Simulation summary

Formula  Symmetry  System  Theory  Remark  S at carrier concentration 1e+18 cm⁻³ and T = 600 K [μV K⁻¹]  S at carrier concentration 1e+19 cm⁻³ and T = 600 K [μV K⁻¹]  S at carrier concentration 1e+20 cm⁻³ and T = 600 K [μV K⁻¹]  S at carrier concentration 1e+21 cm⁻³ and T = 600 K [μV K⁻¹]
As₄Hf₂NiPd₃Zr  Pm, monoclinic  hole-type charge carriers  r²SCAN+SOC  The undoped crystal's own electrons and holes change the coefficient by 10 μV/K or more up to 10²⁰ per cm³ at 300 K, up to 10²¹ at 600 K and up to 10²¹ at 900 K, and the second set's often at heavier doping and lower temperature too. Those values, of which some even have their sign reversed, hang on the overlap, and on giving electrons and holes the same relaxation time. r2SCAN can close a real gap. HSE06 gives these bands no gap  -3  -2  4  35
Ca₂O₇S₂  P-1, triclinic  electron transport  HSE06+SOC  -  -723  -525  -328  -137
Al₂Si₂Sr  P-3m1, trigonal  hole-type charge carriers  HSE06+SOC  -  -61  -54  18  57
O₁₂Y₄Zr₃  P-1, triclinic  electron transport  r²SCAN+SOC  -  -685  -487  -292  -116
AgMgAlF6  P-31c  holes  r²SCAN+SOC  The holes are so heavy that they may hop rather than move in bands, which the calculation assumes  860  661  463  263
Cs₂F₇Pa  C2/c, monoclinic  electron transport  HSE06+SOC  The electrons are so heavy that they may hop rather than move in bands, which the calculation assumes  -891  -693  -494  -297
6H-Ba₄O₉Ta₂  P6₃/m, hexagonal  electron transport  r²SCAN+SOC  -  -694  -495  -298  -114
AsAuGe  C2, monoclinic  hole-type charge carriers  HSE06+SOC  -  422  351  181  77
kalicinite (potassium acid carbonate)  -  hole-type charge carriers  r²SCAN+SOC  The holes are so heavy that they may hop rather than move in bands, which the calculation assumes  777  579  381  182
CsGa7  R-3m  holes  r²SCAN+SOC  The undoped crystal's own electrons and holes change the coefficient by 10 μV/K or more up to 10²⁰ per cm³ at 300 K, up to 10²⁰ at 600 K and up to 10²⁰ at 900 K, and the second set's often at heavier doping and lower temperature too. Those values, of which some even have their sign reversed, hang on the overlap, and on giving electrons and holes the same relaxation time. r2SCAN can close a real gap. HSE06 gives these bands no gap  -43  -43  -44  1
rhombohedral double perovskite Ba₂BiO₆Ta  -  hole-type charge carriers  HSE06+SOC  -  591  394  208  78
ordered Sr₀.₂Ca₀.₈O  C2/m, monoclinic  hole-type charge carriers  r²SCAN+SOC  -  761  563  366  183